First-principles data

formula & symmetry & theory & result \\
\hline
Sr$_{2}$GaTiS$_{5}$ & Cmc2$_{1}$, #36 & DFT (r2SCAN) & conduction-band effective mass along a 11 m₀ \\
Sc$_{8}$InAl$_{2}$ & Immm, #71 & DFT (r2SCAN) & density of states at the Fermi energy 0.71 per eV per atom \\
PuAsOSe$_{2}$ & Pccm, #49 & DFT (r2SCAN) & plutonium 6d density of states at the Fermi energy per eV per plutonium atom 0.057; plutonium 5f density of states at the Fermi energy per eV per plutonium atom 1.74; arsenic 4s density of states at the Fermi energy per eV per arsenic atom 0.014; arsenic 4p density of states at the Fermi energy per eV per arsenic atom 0.33; oxygen 2p density of states at the Fermi energy per eV per oxygen atom 0.064; selenium 4p density of states at the Fermi energy per eV per selenium atom 0.11 \\
EuGeSbO$_{6}$ & P312, #149 & DFT (r2SCAN) & nearest-neighbour Ge–O distance 1.90 Å; nearest-neighbour Sb–O distance 1.98 Å; nearest-neighbour Eu–O distance 2.36 Å \\
Y$_{2}$Ru$_{3}$Al & P6$_{3}$/mmc, #194 & DFT (r2SCAN) & μ$_{0M}$ 0.23 T; spin polarisation P(E$_{F}$) -4 % \\
Y$_{3}$PdSn$_{2}$ & Pnma, #62 & DFT (r2SCAN) & average Bader volume of Y 18.4 Å^3; average Bader volume of Pd 26.1 Å^3; average Bader volume of Sn 38.6 Å^3 \\
Hf$_{2}$ZrB$_{6}$ & P6/mmm, #191 & DFT (r2SCAN) & resistivity–mean free path product along the worst axis 24.9 ×10⁻¹⁶ Ω m² \\
Ni$_{5}$AlSe$_{2}$ & I4/mmm, #139 & r2SCAN+rVV10 & incompressibility 59 GPa \\